Simulation summary

NaAg3HfTe4 [P-43m] by PBEsol (remark: without LO-TO splitting) → ω_max(Γ) 206 cm-1
TaRu2Al5 [I4/mmm] by MACE-MPA-0 (machine-learned potential) (remark: without LO-TO splitting) → ω_max(Γ) 348 cm-1
NiCo4Ga3 [P4/mmm] by PET-OMat-S (machine-learned potential) (remark: without LO-TO splitting) → ω_max(Γ) 246 cm-1
Ga2AlN2As [P3m1] by PET-MAD-S 1.6 (machine-learned potential) (remark: without LO-TO splitting) → ω_max(Γ) 655 cm-1
Mo2NbW5 [Cmmm] by PET-MAD-S 1.6 (machine-learned potential) (remark: without LO-TO splitting) → ω_max(Γ) 238 cm-1
GaBPAs [R3m], +1.2% biaxial strain in the (0001) plane by BEEF-vdW (remark: without LO-TO splitting) → ω_max(Γ) 694 cm-1
Mo2HfVN4 [R3m] by SevenNet-l3i5 (machine-learned potential) (remark: without LO-TO splitting) → ω_max(Γ) 683 cm-1
TiTe3Se [Ama2] by PBEsol (remark: without LO-TO splitting) → ω_max(Γ) 286 cm-1
Co3Ni5 [I-4m2] by PBEsol (remark: without LO-TO splitting) → ω_max(Γ) 288 cm-1
Sr2IrPt3In4 [P-4m2] by HSE06 (remark: without LO-TO splitting) → ω_max(Γ) 189 cm-1
Sc4Ag2CuAl [R-3m] by PET-OMat-S (machine-learned potential) (remark: without LO-TO splitting) → ω_max(Γ) 273 cm-1
LiGeNO [Pmmn] by PBEsol (remark: without LO-TO splitting) → ω_max(Γ) 736 cm-1